## YNi2ScO6 (space group R3)
r2SCAN+U results
spin-phonon shift at Γ: 111 cm⁻¹
lowest optical vibration at Γ in either order: 172 cm⁻¹